Calculated properties

| formula | case | functional | result |
|---|---|---|---|
| gaseous IrH(PF3)2⁺ | doublet, cation of: hydridobis(trifluorophosphine)iridium | ωB97X-D3(BJ) | interatomic distance d(Ir-H) 1.535 Å; distance between the central Ir atom and a coordinating P atom 2.289 Å; angle H-Ir-P 85 °; P–Ir–P interatomic angle 171 ° |
| vapor-phase conversion of IrF$_{6}$ and SiH$_{2}$Cl$_{2}$ into IrHF$_{5}$ and SiHCl$_{2}$F by exchange of ligands | - | ωB97X-D3(BJ) | length of the new iridium–hydrogen bond in the first reaction product 1.59 Å; Mayer's bond order for the new iridium-hydrogen bond in the first-listed product 0.88; Ir Hirshfeld charge (first product) 0.77 e; r(Si–F) for the bond formed in the second product 1.59 Å; MBO(Si–F) for the new bond in the second product 1.15; charge on the silicon centre in the second product by Hirshfeld partitioning 0.43 e |
| protonolysis reaction IrH(CO)$_{4}$(g) + HCOOH(g) → Ir(HCOO)(CO)$_{4}$(g) + H$_{2}$(g) | - | ωB97X-D3(BJ) | Ir–H interatomic distance for the bond that reacts in the first reactant 1.62 Å; MBO of the reacting Ir–H bond in reactant 1 0.76; net charge on the Ir atom in reactant 1 by Hirshfeld partitioning -0.02 e; reacting H-O bond distance in reactant 2 0.97 Å; MBO of the reacting H–O bond in reactant 2 0.95 |